First-principles data

TASK gives the point defect I_Se (next to 6 Pb) in Pb3Sn2S3Se2 (Cm) (1 out of 6) (remark: doubtful: the cells may differ in a second way, such as a distortion that only some of them made, so their differences needn't come from the stated change) a computed widest DOS gap near the Fermi level EF of 0.818 eV and a computed electronic gap between occupied and empty levels of 0.000 eV.
HSE06 gives S substituting for Te (site 4 of 4) in Cd5ZnTe6 (R3) (1 in 12) a computed widest DOS gap near the Fermi level EF of 1.578 eV and a computed electronic gap between occupied and empty levels of 1.578 eV.
DD-r²SCANH predicts that ordered Cs1.5K0.5S (P-4m2) has a computed widest DOS gap near the Fermi level EF of 3.933 eV and a computed electronic gap between occupied and empty levels of 3.933 eV.
HSE06 gives a neutral Br vacancy (3-fold site) in Zn3AsBr2I (Pm) (28-atom cell) a computed widest DOS gap near the Fermi level EF of 1.642 eV and a computed electronic gap between occupied and empty levels of 0.000 eV.
PBE0 gives KMnCO3F (P-6c2) (remark: not the ground state) a computed widest DOS gap near the Fermi level EF of 5.219 eV, a computed electronic gap between occupied and empty levels of 5.219 eV and a largest single-site spin moment (m_max) of 4.411 μ_B.
rev-vdW-DF2 predicts that the point defect In_Ca in Ca2Ti3O8 (C2/m) (1 out of 8) has a computed widest DOS gap near the Fermi level EF of 2.836 eV and a computed electronic gap between occupied and empty levels of 0.000 eV.
r²SCAN predicts that Hg substituting for Al in rhombohedral LaAlO3 (R-3c) (1 in 14) has a computed widest DOS gap near the Fermi level EF of 3.704 eV and a computed electronic gap between occupied and empty levels of 0.000 eV. Measurements on undoped LaAlO3 (perovskite, R-3c) find a band gap of 5.6 eV.
HSE06+D3(BJ) gives the point defect Sb_S (site 5 of 8) in Sn3Pt2S8Se2 (P3m1) (1 out of 24) a computed widest DOS gap near the Fermi level EF of 0.287 eV and a computed electronic gap between occupied and empty levels of 0.000 eV.
DD-RSH-CAM predicts that the point defect Ga_In in cubic spinel cadmium indate (1 out of 16) has a computed widest DOS gap near the Fermi level EF of 3.641 eV and a computed electronic gap between occupied and empty levels of 3.641 eV.
HSE06 gives the point defect Sb_Ir in ZnIrF6 (R-3) (1 out of 4) a computed widest DOS gap near the Fermi level EF of 1.677 eV, a computed electronic gap between occupied and empty levels of 0.047 eV, a total spin moment per cell of 2 μ_B and a largest single-site spin moment (m_max) of 0.518 μ_B.
evGW0@r²SCAN predicts that ordered Sc0.375In0.375Ga0.25N (C2/m) has a computed widest DOS gap near the Fermi level EF of 2.187 eV and a computed electronic gap between occupied and empty levels of 2.187 eV.
r²SCAN predicts that RbGeBr2I (P21/m) has a computed widest DOS gap near the Fermi level EF of 2.910 eV and a computed electronic gap between occupied and empty levels of 2.910 eV.
DD-RSH-CAM gives the point defect As_O (site 1 of 3) in dicalcium aluminate (Ca2Al2O5) (Ima2) (5% As doping) (remark: doubtful) a computed widest DOS gap near the Fermi level EF of 3.083 eV.
HISS predicts that Bi4V2O11 (P-1) has a computed widest DOS gap near the Fermi level EF of 3.764 eV and a computed electronic gap between occupied and empty levels of 3.764 eV.
LDA gives LuWO4Cl (P-1) a computed widest DOS gap near the Fermi level EF of 3.201 eV and a computed electronic gap between occupied and empty levels of 3.201 eV.
HSE06 gives a neutral P interstitial in NaInP (C2/m) (36-atom cell) a computed widest DOS gap near the Fermi level EF of 0.670 eV and a computed electronic gap between occupied and empty levels of 0.000 eV.